Simulation summary

MgV<sub>2</sub>O<sub>6</sub> [C2/c], holes / r2SCAN with spin–orbit coupling / thermoelectric power at 300 K and a carrier density of 1e+18 cm⁻³ 670 μV/K / thermoelectric power at 300 K and a carrier density of 1e+19 cm⁻³ 472 μV/K / thermoelectric power at 300 K and a carrier density of 1e+20 cm⁻³ 277 μV/K / thermoelectric power at 300 K and a carrier density of 1e+21 cm⁻³ 105 μV/K